First-principles data

| Compound | Symmetry | Case | Functional | Remark | Result |
|---|---|---|---|---|---|
| Cu5Os | Cmmm | on the lattice of OsPt5 | MACE-MPA-0 (machine-learned potential) | without LO-TO splitting | highest zone-center phonon frequency 132 cm⁻¹ |
| ordered MoTe0.25S0.25Se1.5 | Cm | - | BEEF-vdW | - | formation energy -0.61 eV per atom |